Simulation summary

## CuAl₂ (No. 140), randomly distributed Zr_Al substitutional defects, c = 11.9/100 per lattice site, or 18% relative to Al sites only
PBEsol results
remark: many defects may have changed form on relaxing
minimum interatomic distance r_min for Zr-Zr pairs: 2.82 Å
minimum Zr–Cu nearest-neighbor distance: 2.58 Å
minimum Zr–Al nearest-neighbor distance: 2.71 Å
minimum interatomic distance r_min for Cu-Cu pairs: 2.33 Å
minimum Cu–Al nearest-neighbor distance: 2.32 Å
minimum interatomic distance r_min for Al-Al pairs: 2.49 Å